DFT results

HfZrN2 [P4/mmm] by DFT (PBEsol) -> bulk elastic modulus 281 GPa
Ga₄AlP₅ [I-4m2] by DFT (PBEsol) -> bulk elastic modulus 85 GPa
Ga₅AlN₆ [R3] by DFT (PBE) -> bulk elastic modulus 176 GPa
Hf₂SnSiO₈ [I-4m2] by MACE-MPA-0 (machine-learned potential) -> bulk elastic modulus 198 GPa
Hf3ZrMoWN6 [R3] by SevenNet-0 (machine-learned potential) -> bulk elastic modulus 253 GPa
copper indium diselenide [R3m] by PET-MAD-S 1.6 (machine-learned potential) -> bulk elastic modulus 55 GPa [measured: CuInSe2 (chalcopyrite, I-42d): bulk modulus = 48 GPa]
SnGeSi₄ [Imm2] by DFT (PBE) -> bulk elastic modulus 70 GPa
Ta₂VC₃ [Immm] by DFT (PBEsol) -> bulk elastic modulus 331 GPa
Tl₂AlInSe₄ [I-42m] by PET-OMAD-S (machine-learned potential) -> bulk elastic modulus 30 GPa
Cs [Im-3m] by DFT-LDA -> bulk elastic modulus 3 GPa [measured: bulk modulus = 2 GPa (298 K, isothermal)]
NiIn₂ [I4/mcm] by SevenNet-l3i5 (machine-learned potential) -> bulk elastic modulus 82 GPa
NiAg₂Cu₃ [C2/m] by PET-OMat-S (machine-learned potential) -> bulk elastic modulus 128 GPa
RhCoAl₂ [P4/mmm] by DFT (PBEsol) -> bulk elastic modulus 202 GPa
Zn₂SnGeN₄ [Pc] by PET-MAD-S 1.6 (machine-learned potential) -> bulk elastic modulus 161 GPa
In2AlGaO6 [Cm] by MACE-MPA-0+D3(BJ) (machine-learned potential) -> bulk elastic modulus 153 GPa
CaMg₄Hf [P-6m2] by MACE-MPA-0 (machine-learned potential) -> bulk elastic modulus 39 GPa